{"compound": "Al₂RhCo", "space_group": "#123", "method": "r²SCAN", "largest sphere-integrated spin magnetic moment [μB]": 0.63}
{"compound": "CrBaN₃", "space_group": "#11", "method": "r²SCAN", "nearest-neighbour N–N distance [Å]": 1.29, "NN Cr–N separation [Å]": 1.76, "NN Ba–N separation [Å]": 2.79}
{"compound": "Pd₇Te", "space_group": "#225", "method": "r²SCAN", "interband part of Im ε(ω) at a photon energy of 3 eV": 13, "interband part of Im ε(ω) at a photon energy of 5 eV": 4.9}
{"compound": "Zr2Pd2InBi", "space_group": "I-42d", "method": "r²SCAN", "valence-band hole effective mass within the ab plane [m_e]": 0.89, "hole effective mass along the c axis [m_e]": 0.96}
{"compound": "Al₂InSb₃", "space_group": "#9", "method": "HSE", "computed band gap [eV]": 1.62}
{"compound": "TiHfAs₂Te₂", "space_group": "#44", "method": "r²SCAN", "CIELAB lightness": 74, "CIELAB red-green coordinate a*": 2, "b*": -1, "chroma in the CIE L*a*b* colour space": 2}
{"compound": "PdIrCa₆Sr₂", "space_group": "#225", "method": "r²SCAN", "shear modulus G [GPa]": 15.5, "Young's modulus of elasticity [GPa]": 39.2, "Poisson's ratio ν": 0.26, "crystallographic density Dx [g/cm³]": 3.20, "bulk modulus [GPa]": 27.7, "universal anisotropic index": 0.15}
{"compound": "In₆Rh₄Y", "space_group": "#121", "method": "r²SCAN", "atomic volume [A^3/atom]": 21.3}
{"compound": "SnNiZnF₆", "space_group": "#149", "method": "r2SCAN+U", "Zn 3d orbital occupancy per atom": 10, "band center ε_3d − E_VBM of occupied Zn states [eV]": -4.49, "Ni 3d orbital occupancy per atom": 8.1, "band center ε_3d − E_VBM of occupied Ni states [eV]": -2.88, "Sn 5s orbital occupancy per atom": 1.9, "band center ε_5s − E_VBM of occupied Sn states [eV]": -3.18}
{"compound": "HoRbGeS₃", "space_group": "#11", "method": "r2SCAN+rVV10 shifted to the HSE06 gap", "n(589 nm) at 21° from c": 2.35, "589 nm refractive index along an indicatrix axis inclined at 41° to a": 2.58, "refractive index along the b axis at 589 nm": 3.20}
{"compound": "VAgS₂", "space_group": "#187", "method": "r²SCAN", "magnetic moment per atom [μB per atom]": 0.00}
{"compound": "Ti₃CAs", "space_group": "#63", "method": "r²SCAN", "As 4p orbital occupancy per atom": 3.9, "EF-referenced center of mass of the occupied As 4p partial DOS [eV]": -4.12}
{"compound": "IrNi₁₂Ge₃", "space_group": "#123", "method": "r²SCAN", "atomic volume [A^3/atom]": 11.2}
{"compound": "CaLa5Zn6", "space_group": "Cmmm", "method": "r²SCAN", "stiffness matrix element C11 [GPa]": 83.4, "stiffness matrix element C12 [GPa]": 21.7, "stiffness matrix element C13 [GPa]": 35.5, "stiffness matrix element C22 [GPa]": 82.7, "stiffness matrix element C23 [GPa]": 36.0, "stiffness matrix element C33 [GPa]": 68.2}
{"compound": "PtSr₂As₂", "space_group": "#12", "method": "r2SCAN+rVV10", "interband part of Im ε(ω) at a photon energy of 0.5 eV": 9.5, "interband part of Im ε(ω) at a photon energy of 0.75 eV": 12, "interband part of Im ε(ω) at a photon energy of 1 eV": 8.6, "interband part of Im ε(ω) at a photon energy of 1.25 eV": 8.4, "interband part of Im ε(ω) at a photon energy of 1.5 eV": 14, "interband part of Im ε(ω) at a photon energy of 2 eV": 11}
{"compound": "ordered Hf₁.₅Zr₁.₅In", "space_group": "#47", "method": "r²SCAN", "nearest-neighbour Hf–Hf distance [Å]": 3.13, "NN Hf–Zr separation [Å]": 3.13, "NN Zr–In separation [Å]": 3.13, "nearest-neighbour Zr–Zr distance [Å]": 3.14}
{"compound": "CaCrSi2O6", "space_group": "Pbca", "method": "r2SCAN+U shifted to the HSE06 gap", "photon energy at which the direct absorption coefficient reaches 1 μm⁻¹ [eV]": 4.10, "computed offset of the absorption onset above the band gap [eV]": 0.11, "photon energy at which the direct absorption coefficient reaches 10 μm⁻¹ [eV]": 6.84, "589 nm absorption coefficient due to k-conserving transitions [per μm]": 0.00, "limiting efficiency of a 0.5-micrometre-thick solar cell based on the direct absorption spectrum [%]": 0.0}
{"compound": "Al₂GeS", "space_group": "#122", "method": "r²SCAN", "shear modulus G [GPa]": 38.1, "Young's modulus of elasticity [GPa]": 96.5, "Poisson's ratio ν": 0.27, "crystallographic density Dx [g/cm³]": 3.01, "bulk modulus [GPa]": 68.9, "universal anisotropic index": 0.68}
{"compound": "Ba2CaPt4Bi3", "space_group": "P-4m2", "method": "r2SCAN+rVV10", "ρλ along the worst axis [×10⁻¹⁶ Ω m²]": 62.7}
{"compound": "Zn₂CuY₃", "space_group": "#65", "method": "r²SCAN", "CIELAB lightness": 73, "CIELAB red-green coordinate a*": 1, "b*": 2, "chroma in the CIE L*a*b* colour space": 3}
{"compound": "C₁₅H₁₀ClFO", "space_group": "#2", "method": "r2SCAN+rVV10", "E(VB) − E(VB−1) [eV]": 0.22}
{"compound": "C8H6N2O2", "space_group": "P-1", "method": "r2SCAN+rVV10", "bulk modulus K [GPa]": 16}
{"compound": "C₃₂H₃₂N₂", "space_group": "#2", "method": "r2SCAN+rVV10", "distance to the convex hull [meV atom⁻¹]": 135, "cohesive energy [eV per atom]": 5.05, "crystallographic density Dx [g/cm³]": 1.33}
{"compound": "PuMg₄N₅", "space_group": "#87", "method": "r²SCAN", "average electron effective mass [m_e]": 2.80}
{"compound": "RhNi₄Fe", "space_group": "#191", "method": "r²SCAN", "Bader volume averaged over Fe sites [Å^3]": 10.3, "Bader volume averaged over Ni sites [Å^3]": 11.0, "Bader volume averaged over Rh sites [Å^3]": 15.0}
{"compound": "LaAs₅", "space_group": "#11", "method": "r²SCAN", "La 5d orbital occupancy per atom": 1.9, "band center ε_5d − E_VBM of occupied La states [eV]": -3.45, "La 4f orbital occupancy per atom": 0.2, "band center ε_4f − E_VBM of occupied La states [eV]": -1.68, "As 4s orbital occupancy per atom": 1.7, "band center ε_4s − E_VBM of occupied As states [eV]": -11.21}
{"compound": "OsHgO₄", "space_group": "#15", "method": "r2SCAN+rVV10", "bandwidth of hyperbolic dispersion [eV]": 1.31, "interband ε2 averaged over 800–2500 nm": 11}
{"compound": "Ni₂SrB₂", "space_group": "#63", "method": "r²SCAN", "stiffness matrix element C44 [GPa]": 11.6, "stiffness matrix element C55 [GPa]": 3.4, "stiffness matrix element C66 [GPa]": 137}
{"compound": "C₁₀H₉N₃O₂S₂", "space_group": "#2", "method": "r2SCAN+rVV10", "E(VB) − E(VB−1) [eV]": 0.02}
{"compound": "Zn₅Y₄Ca", "space_group": "#123", "method": "r²SCAN", "NN Y–Zn separation [Å]": 3.04, "NN Ca–Zn separation [Å]": 3.20}
{"compound": "Al₃Pd₂La", "space_group": "#191", "method": "r²SCAN", "interband ε2 averaged over 800–2500 nm": 15}
{"compound": "Rb5H4Cl", "space_group": "Immm", "method": "r2SCAN+rVV10 shifted to the HSE06 gap", "refractive index n along [100] at λ = 589 nm": 1.63, "refractive index along the b axis at 589 nm": 1.64, "n (E ∥ c, λ = 589 nm)": 1.63}